DFT results

formula; space group; theory; result
Hf3ZrPb8; Cm; PBEsol; "mean bond length at the Zr site for 12-fold coordination 3.292 Å; mean bond length at the Hf site for 12-fold coordination 3.289 Å"
Hf2ZrRh6Ga3; Immm; r2SCAN; mean bond length at the Zr site for 12-fold coordination 2.819 Å
Hf7ZrAl4; Cm; r2SCAN; "mean bond length at the Zr site for 12-fold coordination 3.084 Å; mean bond length at the Hf site for 12-fold coordination 3.092 Å"